[PET-OMat-S (machine-learned potential)] NiIrSi2 (space group #26) (remark: without LO-TO splitting): top optical phonon = 418 cm-1
[PBEsol] FeB-type HfSi (space group Pnma), (001) surface, 10.4 Å film: surface energy = 2.58 J/m2